| Formula | Symmetry | Case | Functional | Remark | Result |
|---|---|---|---|---|---|
| Fe2Co3Ni3 | Pmmm | -1.2% uniaxial strain along [100] | PET-OMat-S (machine-learned potential) | - | energy relative to the unstrained cell 0.546 meV/atom; uniaxial stress, positive in tension -1.330 GPa |
| AlN₃P₂ | No. 12 | +0.5% biaxial strain in the (001) plane | rev-vdW-DF2 | - | energy relative to the unstrained cell 0.083 meV/atom; mean in-plane stress, positive in tension 0.423 GPa |
| orthorhombic N₂SiZn | No. 33 | +1.5% uniaxial strain along [100], other dimensions held | MACE-MPA-0 (machine-learned potential) | - | energy relative to the unstrained cell 2.536 meV/atom; uniaxial stress, positive in tension 5.060 GPa |
| ordered InP₀.₁₂₅As₀.₈₇₅ | No. 121 | +0.75% biaxial strain in the (110) plane | DFT-PBEsol | - | energy relative to the unstrained cell 0.865 meV/atom; mean in-plane stress, positive in tension 0.779 GPa |
| CaMg2Bi2 | P-3m1 | +1% uniaxial strain along [1-100] | DFT-r2SCAN | - | energy relative to the unstrained cell 0.597 meV/atom; uniaxial stress, positive in tension 0.648 GPa |
| Al₃Fe | No. 221 | -3.6% biaxial strain in the (110) plane | PET-OMAD-S (machine-learned potential) | - | energy relative to the unstrained cell 28.07 meV/atom; mean in-plane stress, positive in tension -9.672 GPa |
| wurtzite SZn | No. 186 | -3% uniaxial strain along [11-20] | DFT-PBEsol | - | energy relative to the unstrained cell 5.470 meV/atom; uniaxial stress, positive in tension -2.951 GPa |
| MgSSeZn | No. 25 | +1% uniaxial strain along [001] | PET-OMat-S (machine-learned potential) | - | energy relative to the unstrained cell 0.326 meV/atom; uniaxial stress, positive in tension 0.438 GPa |
| Mo₃S₇SeW | No. 156 | +2% biaxial strain in the (0001) plane | PBE+D3(BJ) | - | energy relative to the unstrained cell 11.79 meV/atom; mean in-plane stress, positive in tension 5.189 GPa |
| La4Y2O9 | R3 | -0.5% biaxial strain in the (0001) plane | MACE-MPA-0 (machine-learned potential) | - | energy relative to the unstrained cell 0.560 meV/atom; mean in-plane stress, positive in tension -1.153 GPa |
| MgO₇Si₂Sn | No. 5 | +2.25% shear strain between [001] and [010] | rigid-ion Morse (force field) | - | energy relative to the unstrained cell 1.581 meV/atom; shear stress 2.068 GPa |
| FePTe3 | - | sheet, +2% uniaxial strain in its plane, at right angles to a shortest lattice vector | PET-MAD-S 1.6 (machine-learned potential) | - | energy relative to the unstrained cell 3.011 meV/atom; uniaxial stress, positive in tension 1.276 N/m |
| Nb2W3 | Fmmm | +3% biaxial strain in the (001) plane | PET-MAD-S 1.6 (machine-learned potential) | - | energy relative to the unstrained cell 27.23 meV/atom; mean in-plane stress, positive in tension 8.287 GPa |
| 2H-CSi | No. 186 | -1% uniaxial strain along [1-100] | PET-MAD-S 1.6+D3(BJ) (machine-learned potential) | - | energy relative to the unstrained cell 1.366 meV/atom; uniaxial stress, positive in tension -4.350 GPa |
| Ge₆SiSn₅ | No. 156 | -3% biaxial strain in the (11-20) plane | SevenNet-0+D3(BJ) (machine-learned potential) | - | energy relative to the unstrained cell 8.631 meV/atom; mean in-plane stress, positive in tension -1.579 GPa |
| WMoSSe3 | P3m1 | -0.75% biaxial strain in the (0001) plane | PET-MAD-S 1.6+D3(BJ) (machine-learned potential) | - | energy relative to the unstrained cell 1.598 meV/atom; mean in-plane stress, positive in tension -1.768 GPa |
| MoN | P63/mmc | -2% biaxial strain in the (0001) plane | PET-OMAD-S (machine-learned potential) | - | energy relative to the unstrained cell 15.29 meV/atom; mean in-plane stress, positive in tension -12.99 GPa |
| O₆PbRe₂ | No. 166 | +1.2% uniaxial strain along [0001] | DFT-PBE | doubtful | energy relative to the unstrained cell 2.353 meV/atom |
| CdO₆PbS₂ | No. 6 | +2% uniaxial strain along [001] | DFT (LDA) | - | energy relative to the unstrained cell 0.842 meV/atom; uniaxial stress, positive in tension 1.040 GPa |
| ordered Ta₀.₇₅Nb₀.₂₅C | No. 12 | +2% biaxial strain in the (001) plane | PET-OMAD-S (machine-learned potential) | - | energy relative to the unstrained cell 14.24 meV/atom; mean in-plane stress, positive in tension 10.29 GPa |
| B20 GeRu | - | +1.5% biaxial strain in the (001) plane | DFT-PBEsol | - | energy relative to the unstrained cell 4.374 meV/atom; mean in-plane stress, positive in tension 3.516 GPa |
| Al₃O₆Sc | No. 146 | +3.6% uniaxial strain along [0001], other dimensions held | rigid-ion Morse (force field) | - | energy relative to the unstrained cell 14.62 meV/atom; uniaxial stress, positive in tension 13.80 GPa |
| stishovite (O₂Si) | No. 136 | +2.4% uniaxial strain along [110] | MACE-MPA-0 (machine-learned potential) | - | energy relative to the unstrained cell 6.936 meV/atom; uniaxial stress, positive in tension 10.97 GPa |
| Fe₂Ni₃PdPt₂ | No. 25 | -4.5% uniaxial strain along [001] | EAM (force field) | - | energy relative to the unstrained cell 5.540 meV/atom; uniaxial stress, positive in tension -2.760 GPa |
| ordered Sn₀.₇₅Si₀.₂₅C | No. 215 | +0.75% biaxial strain in the (001) plane | PET-OMAD-S (machine-learned potential) | - | energy relative to the unstrained cell 1.186 meV/atom; mean in-plane stress, positive in tension 1.730 GPa |
| As₃GaIn₄P₂ | No. 160 | +1% biaxial strain in the (11-20) plane | MACE-MPA-0 (machine-learned potential) | - | energy relative to the unstrained cell 1.782 meV/atom; mean in-plane stress, positive in tension 1.035 GPa |
| AlAsGa₂Sb₂ | No. 156 | +1.5% biaxial strain in the (0001) plane | SevenNet-l3i5 (machine-learned potential) | - | energy relative to the unstrained cell 2.944 meV/atom; mean in-plane stress, positive in tension 1.103 GPa |
| AlGa₅N₆ | No. 146 | -1.6% biaxial strain in the (0001) plane | GFN1-xTB (tight binding) | - | energy relative to the unstrained cell 4.514 meV/atom; mean in-plane stress, positive in tension -3.609 GPa |
| Cu₄Na₂S₃ | No. 12 | +1.2% biaxial strain in the (010) plane | DFT-r2SCAN | - | energy relative to the unstrained cell 1.598 meV/atom; mean in-plane stress, positive in tension 1.220 GPa |
| B₄Fe₃Ni | No. 44 | -3% uniaxial strain along [001], other dimensions held | MACE-MPA-0 (machine-learned potential) | - | energy relative to the unstrained cell 10.57 meV/atom; uniaxial stress, positive in tension -14.93 GPa |
| CuInSn2P4 | I-4 | -1.2% uniaxial strain along [001] | DFT-PBE | - | energy relative to the unstrained cell 0.746 meV/atom; uniaxial stress, positive in tension -0.788 GPa |
| GeO₈Si₂Sn | No. 1 | +1.6% uniaxial strain along [001] | PET-OMat-S (machine-learned potential) | - | energy relative to the unstrained cell 1.298 meV/atom; uniaxial stress, positive in tension 1.520 GPa |